{"compound": "hexagonal Li3P", "space_group": "P63/mmc", "method": "r2SCAN+rVV10", "formation energy per atom [eV/atom]": -0.79}
{"compound": "Sr2TiWN4", "space_group": "No. 99", "method": "r2SCAN", "formation energy per atom [eV/atom]": -1.12}
{"compound": "CuGe2P3", "space_group": "Cc", "method": "r2SCAN", "formation energy per atom [eV/atom]": -0.14}
{"compound": "TiNb", "space_group": "Cmmm", "method": "r2SCAN", "formation energy per atom [eV/atom]": 0.05}